DFT results

1. BrCl<sub>2</sub>In [C2/m], +1.5% shear strain between [010] and [001]: HISS computed VBM–CBM gap 4.88 eV